{"compound": "hydroxylated α-cristobalite SiO₂(101) (single silanols, 4.9 OH/nm²)", "system": "Ni atom (in H3N2Ni; bonded to 2 N, and to 2 O of the surface) of the adsorbed product of the step O-Ni(acac)* + N2H4 → O-Ni(NHNH2)* + Hacac (earlier: Ni(acac)2 binds at O-H and loses acac as Hacac), adsorbed at a surface density of 0.61 × 10¹⁴ per cm²", "method": "r²SCAN ΔSCF on r²SCAN+rVV10 geometries", "remark": "not checked against measurements; the product may have lower forms; less sure, as electrons probably drifted into a level that the hole pulls down; less sure for a transition metal in a compound", "core-level Ni 2p3/2 binding-energy shift (relative to Ni bonded to 4 O in gaseous Ni(acac)2) [eV]": 0.37, "final-state (screening) part of the Ni 2p3/2 shift (relative to Ni bonded to 4 O in gaseous Ni(acac)2) [eV]": 0.27}
{"compound": "pristine (0001) facet of alpha-Al₂O₃", "system": "band of the Hf-Cl stretch of Cl bonded to Hf (mixed with the motion of the slab's own bonds; 2 modes per cell) at the reacting site after the step HfCl4 → HfCl3* + Cl*, in-plane cell area of 1.4 nm²", "method": "rev-vdW-DF2", "remark": "other bonds also changed, which the equation doesn't show; the product may have lower forms", "mean internuclear distance r of the bonds taking part in the stretch [angstrom]": 2.327}